First-principles data

With r²SCAN on r²SCAN+rVV10 geometries, we obtain for a C atom (bonded to O and 2 C; one of 6 alike) of gaseous tris(acetylacetonato)gallium (Ga(acac)3) (in the isolated-molecule limit) a Q_Bader of C (ground state) of 0.70 e and a final-state Bader charge of C, including the core-hole charge of -0.36 e.

With r²SCAN on r²SCAN+rVV10 geometries, we obtain for a C atom (bonded to H and 2 C; one of 5 alike) of intact adsorbed benzaldehyde on half-monolayer (2×1) phase of O in triply coordinated sites on Mo(110) (areal coverage of 0.89 per square nanometer) a Q_Bader of C (ground state) of -0.04 e, a final-state Bader charge of C, including the core-hole charge of -1.25 e, a core-hole-induced increase in the adsorbate's Bader electron count (overestimates CT) of 0.58 and a range of initial-state C 1s core-level shifts among like atoms (max − min) of 0.17 eV.